Cs2AuAlH6 (No. 8) was studied in PET-OMat-S (machine-learned potential), where its formation enthalpy equals -0.25 eV/atom.

Within hybrid DFT (HSE06), Ba4Hg (No. 87) is found to have a near-Fermi-level density of states (DOS, window half-width ≈ 0.2 eV) of 1.008 states/eV per atom, a Voigt–Reuss–Hill shear modulus of 6.28 GPa, a Young's modulus E in the Hill approximation of 15.93 GPa, a C11 of 15.81 GPa, a C12 of 10.83 GPa and a C13 of 5.72 GPa.

Within DD-RSH-CAM, ferroelectric orthorhombic HfO2 (+2% biaxial strain in the (100) plane) is found to have a computed band gap Eg of 6.97 eV. When unstrained HfO2 (phase not stated) is measured, the band gap is 5.65 eV (300 K).

Within hybrid DFT (HSE06), ZnIn2Se4 (No. 111) (+2% biaxial strain in the (001) plane) is found to have a lowest optical phonon frequency at Γ (imaginary shown as negative) of 58.31 1/cm.

CuCd2GaSe4 (No. 82) was studied in DFT (PBEsol) (remark: doubtful: the gap is so narrow that the bands may be crossed or inverted), where its computed band gap Eg equals 0.08 eV.

Within DFT (PBEsol), AgTl2GaF6 (No. 164) is found to have a computed band gap Eg of 3.13 eV.

Within DFT (PBEsol), Cu2CdPbS2Se2 (No. 5) (on the lattice of Cu2CdGeS2Se2) is found to have a near-Fermi-level density of states (DOS, window half-width ≈ 0.2 eV) of 0.152 states/eV per atom.

Within hybrid DFT (HSE06), Sc3Sb2Te (No. 71) is found to have a computed band gap Eg of 0.00 eV.

Within hybrid DFT (HSE06), Pd2In3 (No. 164) (+2% uniaxial strain along [11-20]) is found to have a near-Fermi-level density of states (DOS, window half-width ≈ 0.2 eV) of 0.233 states/eV per atom, a strain energy per atom of 2.479 meV/atom and a uniaxial stress (tension positive) of 2.172 GPa.

Ir5Rh3 (No. 123) was studied in DFT (PBEsol), where its lowest optical phonon frequency at Γ (imaginary shown as negative) equals 68.50 1/cm.

33R-SiC (No. 160) (-1.5% biaxial strain in the (0001) plane) was studied in PET-OMat-S (machine-learned potential), where its strain energy per atom equals 8.874 meV/atom and its avg. in-plane stress (+ = tension) equals -9.285 GPa.

Ca2PtSe (No. 123) was studied in DFT (PBEsol), where its B0 equals 55 GPa.